DFT results

ZrSn2F8 (No. 12)
functional: r²SCAN+rVV10
magnetization M: 0.00 μ_B/atom